Task: estimate the PBEsol ΔSCF on r²SCAN+rVV10 geometries result for a W atom (in F5W; bonded to 5 F, and to 2 O of the surface) of the adsorbed product of the step WF6 → WF5* + F* on bare MgO(100) (coverage 0.71 per nm²) (remark: its lab check passed, but had no case like this; its calibration, in a metal, may not carry over; the product may have lower forms; less sure, as electrons probably drifted into a level that the hole pulls down; less sure for a transition metal in a compound).
Answer: W 4f7/2 core-level binding energy (CLBE, from the surface's pre-adsorption vacuum level, aligned to one measured peak) 40.46 eV

Q: What does RPBE ΔSCF on r²SCAN+rVV10 geometries give for a surface W atom (bonded to 10 W, and to W of the adsorbate; level with the adsorbate-free surface's top heavy atom; one of 2 alike) beside the adsorbed product of the step WF4* → WF3* + F* (earlier: WF6 dissociates at its bond to F, then the fragment gives F to the face) on clean W(110) surface (coverage 0.88 per nm²) (remark: its lab check passed, but had no case like this; the product may have lower forms)?
A: The BE(W 4f7/2) relative to the Fermi edge with single-line experimental calibration is 31.00 eV and the W 4f7/2 binding energy shift relative to the substrate peak is -0.39 eV.

Task: estimate the PBEsol ΔSCF on r²SCAN geometries result for a W atom (bonded to 2 Al at 2.56 to 2.61 Å and 10 W at 2.64 to 3.25 Å; in the electrode's outer plane) in a stack of a-Al2O3 with W(110) top and bottom electrodes (remark: atoms' shifts narrowly missed their lab check; one small model of the interface; the stack has a lower, rebuilt form).
Answer: W 4f7/2 XPS peak position in binding energy (EF = 0, calibrated to one measured peak) 30.53 eV, relative W 4f binding energy (mean line inside the electrode set to zero) -0.61 eV, W 4f XPS shift (initial-state part, referenced to the average peak position inside the electrode) -0.55 eV and total minus initial-state W 4f core-level shift, both referenced to the mean line inside the electrode -0.06 eV

Task: estimate the r²SCAN ΔSCF on r²SCAN+rVV10 geometries result for a W atom (in Cl2OW; bonded to O and 2 Cl, and to 2 Rh of the surface) of reacted WOCl4 (split into Cl2OW (on Rh) and 2 × Cl (on Rh)) on clean Rh(111) surface (coverage 1.01 per nm²) (remark: its lab check passed, but had no case like this; its calibration, in a metal, may not carry over; other products may be lower; less sure for a transition metal in a compound).
Answer: BE(W 4f7/2) relative to the Fermi edge with single-line experimental calibration 32.87 eV

Task: estimate the r²SCAN ΔSCF result for a W atom (bonded to 1 C at 2.03 Å, 1 O at 2.55 Å and 9 W at 2.65 to 3.19 Å; bonded to the added C; in the electrode's outer plane) at C on O's site (1.5 Å outside the electrode's outer plane) in a stack of metal-insulator-metal stack (monoclinic HfO2(010), W(110) electrodes, O excess of 5.6 atoms/nm²) (remark: atoms' shifts narrowly missed their lab check; one small model of the interface).
Answer: W 4f7/2 XPS peak position in binding energy (EF = 0, calibrated to one measured peak) 30.98 eV and W 4f core-level shift relative to the mean binding energy inside the defect-free electrode -0.11 eV

Task: estimate the PBEsol ΔSCF on r²SCAN+rVV10 geometries result for a W atom (in Cl4W; bonded to 4 Cl, and to O and 2 Ru of the surface) of reacted WCl6 (split into Cl4W (on O and Ru) and 2 × Cl (on Ru)) on Ru(0001)-(2×2) with 0.25 ML of O in hcp sites (coverage 0.99 per nm²) (remark: its lab check passed, but had no case like this; its calibration, in a metal, may not carry over; other products may be lower; less sure for a transition metal in a compound).
Answer: BE(W 4f7/2) relative to the Fermi edge with single-line experimental calibration 32.72 eV

Task: estimate the PBEsol ΔSCF on r²SCAN+rVV10 geometries result for a W atom (in F5W; bonded to 5 F, and to N of the surface) of the adsorbed product of the step WF6 → WF5* + F* on pristine TiN(100) (coverage 0.86 per nm²) (remark: its lab check passed, but had no case like this; the program warned about the relaxation's electronic state; its calibration, in a metal, may not carry over; the product may have lower forms; about the mean of a spin-split line; less sure for a transition metal in a compound).
Answer: BE(W 4f7/2) relative to the Fermi edge with single-line experimental calibration 32.86 eV

Task: estimate the r²SCAN ΔSCF on r²SCAN+rVV10 geometries result for a W atom (in F4W; bonded to 4 F, and to 3 Ge of the surface) of the adsorbed product of the step WF5* → WF4* + F* (earlier: WF6 dissociates at its bond to F) on pristine p(2×2)-reconstructed Ge(100) with buckled dimers (coverage 0.78 per nm²) (remark: its lab check passed, but had no case like this; its calibration, in a metal, may not carry over; the product may have lower forms; less sure, as electrons probably drifted into a level that the hole pulls down; less sure for a transition metal in a compound).
Answer: W 4f7/2 core-level binding energy (CLBE, from the surface's pre-adsorption vacuum level, aligned to one measured peak) 39.01 eV

Task: estimate the r²SCAN ΔSCF on r²SCAN+rVV10 geometries result for a W atom (bonded to 5 Cl, and to 2 Si and 2 Ti of the surface) of intact adsorbed WCl5 on bare C54-phase TiSi2(001) (coverage 0.64 per nm²) (remark: its lab check passed, but had no case like this; the thin slab distorts; the surface is metastable, as it has a lower form; its calibration, in a metal, may not carry over; at best metastable, as a reacted form is lower; about the mean of a spin-split line; less sure for a transition metal in a compound).
Answer: BE(W 4f7/2) relative to the Fermi edge with single-line experimental calibration 31.77 eV

Task: estimate the PBEsol ΔSCF on r²SCAN+rVV10 geometries result for a W atom (in C4O4W; bonded to 4 C, and to 2 Ta of the surface) of the adsorbed product of the step W(CO)5* → W(CO)4* + CO* (earlier: W(CO)6 dissociates at its bond to CO) on clean Ta(110) surface (coverage 0.81 per nm²) (remark: its lab check passed, but had no case like this; its calibration, in a metal, may not carry over; the product may have lower forms; less sure for a transition metal in a compound).
Answer: BE(W 4f7/2) relative to the Fermi edge with single-line experimental calibration 31.22 eV

Q: What does PBEsol ΔSCF on r²SCAN+rVV10 geometries give for a W atom (in a molecule with no bond to the surface; bonded to 6 C) of intact adsorbed W(CO)6 on amorphous InGaZnO4 with 6.9 OH per nm² (coverage 0.86 per nm²) (remark: its lab check passed, but had no case like this; one small patch, and a learned potential made the glass; the surface is metastable, as it has a lower form; its calibration, in a metal, may not carry over; less sure for a transition metal in a compound)?
A: The W 4f7/2 core-level binding energy (CLBE, from the surface's pre-adsorption vacuum level, aligned to one measured peak) is 36.82 eV.

Q: What does RPBE ΔSCF on r²SCAN+rVV10 geometries give for a W atom (bonded to 5 Cl, and to 3 Ir of the surface) of intact adsorbed WCl5 on clean Ir(111) surface (coverage 0.98 per nm²) (remark: its lab check passed, but had no case like this; its calibration, in a metal, may not carry over; about the mean of a spin-split line; less sure for a transition metal in a compound)?
A: The BE(W 4f7/2) relative to the Fermi edge with single-line experimental calibration is 32.39 eV.